First-principles data

* MgZn4O5 [C2/m, no. 12], under uniaxial strain of +1.5% in the [001] direction: r2SCAN (remark: doubtful) hole mass (harmonic mean over directions) 0.898 m_e
* BN [P-6m2]: rev-vdW-DF2 (remark: doubtful) hole mass (harmonic mean over directions) 0.919 m_e
* CSi5N8 [F-43m, no. 216]: WC (remark: doubtful) hole mass (harmonic mean over directions) 0.716 m_e
* Li3LaPAs [P3m1]: AM05 hole mass (harmonic mean over directions) 0.458 m_e
* Ca2TiGeO6 [P4/mmm]: PBEsol (remark: doubtful) hole mass (harmonic mean over directions) 1.045 m_e
* MgCd3ZnTe5 [Cm], -1% biaxial strain in the (001) plane: PBEsol hole mass (harmonic mean over directions) 0.209 m_e, energy relative to the unstrained cell 1.227 meV/atom, mean in-plane stress, positive in tension -0.548 GPa
* Ga2Al3Sb5 [Imm2], -1.5% biaxial strain in the (100) plane: PBEsol hole mass (harmonic mean over directions) 0.135 m_e, energy relative to the unstrained cell 4.585 meV/atom, mean in-plane stress, positive in tension -1.670 GPa
* AgCuSc2S4 [I-4, no. 82]: PBEsol (remark: doubtful) hole mass (harmonic mean over directions) 1.287 m_e